formula & case & method & ⁶⁹Ga nuclear quadrupole coupling eQV_zz/h [MHz] & spin density integrated over the atom's Voronoi cell [electrons] \\
\hline
gallium nitride GaN & Li–Fe complex (Li_i–Fe_Ga), charge 0, spin 2, about Cs symmetry, nucleus: Ga with 4 N at 1.91 to 1.97 Å, 3.19 Å from the atom with the most spin & DD-PBE0 on HSE06 geometries & -7.46 & 0.007 \\